Calculated properties

crystal & case & method & remark & result \\
\hline
β-Si3N4(0001) functionalized with 6.0 NH2 and 6.0 NH per square nanometer & reaction N-H* + N-Zr(NMe2)3* → (N)2Zr(NMe2)2* + HNMe2 (later ligand exchange; following N-H* + Zr(NMe2)4 → N-Zr(NMe2)3* + HNMe2; the grafted Zr is bonded to one NH and one NH2 of the surface), 1.50 nm² cell & transition-state theory on RPBE//r2SCAN+rVV10 & r2SCAN+rVV10 missed its lab check on barriers; may be largely strain & log10 of the barrier-crossing rate constant (k in s⁻¹) at 100 °C 4.0; log10 of the barrier-crossing rate constant (k in s⁻¹) at 200 °C 5.9; log10 of the barrier-crossing rate constant (k in s⁻¹) at 300 °C 7.1; log10 of the barrier-crossing rate constant (k in s⁻¹) at 400 °C 8.0 \\
hydroxylated α-cristobalite SiO2(101) (single silanols, 4.9 OH/nm²) & reaction O-SiH2(NHtBu)* + iPrOH → O-SiH2(OiPr)* + tBuNH2 (co-reactant's ligand exchange; following O-H* + SiH2(NHtBu)2 → O-SiH2(NHtBu)* + tBuNH2; the grafted Si is bonded to one O of the surface), 1.63 nm² cell & transition-state theory on r2SCAN+rVV10 & this method missed its lab check on barriers; a higher saddle may lie on the way & base-10 logarithm of the forward reaction rate constant (s⁻¹) from the adsorbed complex at 100 °C 2.8; base-10 logarithm of the forward reaction rate constant (s⁻¹) from the adsorbed complex at 200 °C 4.7; base-10 logarithm of the forward reaction rate constant (s⁻¹) from the adsorbed complex at 300 °C 6.0; base-10 logarithm of the forward reaction rate constant (s⁻¹) from the adsorbed complex at 400 °C 6.9 \\
hydroxylated bixbyite In2O3(111), with 3.4 bridging OH per nm² & reaction OH* + N2H4 → NHNH2* + H2O (surface group's replacement), 1.78 nm² cell & transition-state theory on HSE06-D3(BJ)//r2SCAN+rVV10 & not checked against measurements; the barrier may be largely the molecule's release from another site; the products lie above the transition state & log10 of the surface reaction rate constant in s⁻¹, starting from the adsorbed state, at 100 °C 3.2; log10 of the surface reaction rate constant in s⁻¹, starting from the adsorbed state, at 200 °C 5.4; log10 of the surface reaction rate constant in s⁻¹, starting from the adsorbed state, at 300 °C 6.8; log10 of the surface reaction rate constant in s⁻¹, starting from the adsorbed state, at 400 °C 7.8 \\
2×1-reconstructed silicon (001) surface passivated with hydrogen & reaction GeH3SiH3(g) + H* → SiH3* + GeH4(g) (exchange with a surface group; the molecule's Si atom gives one of its own H atoms to the leaving group, and takes the surface's) at a surface Si atom, 2.36 nm² cell & transition-state theory on r2SCAN+rVV10 & not checked against measurements; a lower path may exist & base-10 logarithm of the forward reaction rate constant (s⁻¹) from the adsorbed complex at 800 °C 3.7; base-10 logarithm of the forward reaction rate constant (s⁻¹) from the adsorbed complex at 1000 °C 5.2 \\